Simulation summary

Formula & Space group & Case & Theory & Remark & Result & expt. \\
\hline
CaIrPb2 & Cmcm, #63 & +2% biaxial strain in the (001) plane & HSEsol & - & cell volume per atom 23.7 Å^3/atom & - \\
C18H10Cl2 & P-1, #2 & - & HISS & - & calculated smallest direct gap 1.957 eV; harmonic mean of the directional hole effective masses 3.305 m0 & - \\
NbMoSi3C5 & R3m, #160 & - & vdW-DF2 & - & electronic density of states near the Fermi level (within about 0.2 eV) 0.413 states/eV per atom & - \\
LiLuCl4 & I41/a & -1.2% biaxial strain in the (100) plane & MACE-MPA-0 (machine-learned potential) & - & ΔE vs. the undeformed cell 1.946 meV/atom; average in-plane stress (σxx + σyy)/2 (tensile > 0) -0.999 GPa & - \\
CSe2 & P4_2/mnm, #136 & - & rVV10 & doubtful & conduction-band effective mass 0.82 m0 & - \\
CaRh3Si2 & P6/mmm, #191 & - & HSE06 & - & enthalpy of formation -1.09 eV per atom & - \\
FeV2TeSe5 & Cm & - & LDA & - & magnetic moment 0.21 μB per atom & - \\
stannite Cu2ZnGeS4 & - & +1% uniaxial strain along [001] & PBEsol & - & calculated smallest direct gap 0.379 eV & unstrained Cu2ZnGeS4 (stannite, I-42m): band gap = 2.25 eV (300 K, direct) \\
NiAgMn3 & Cm, #8 & - & rev-vdW-DF2 & - & electronic density of states near the Fermi level (within about 0.2 eV) 0.859 states/eV per atom; spin polarisation in the vicinity of the Fermi level -7.45 %; highest spin moment of any atom 3.316 Bohr magnetons & - \\
AlBiO3 & C2/m, #12 & on the lattice of ScBiO3 & HSE06 & - & conduction-band effective mass 0.74 m0 & - \\
Nb5Mo4Fe & P4/mmm, #123 & - & SevenNet-l3i5 (machine-learned potential) & - & bulk modulus B 204 GPa & - \\
RbCuGaF6 & P312, #149 & - & MS-B86bl & - & enthalpy of formation -2.20 eV per atom & - \\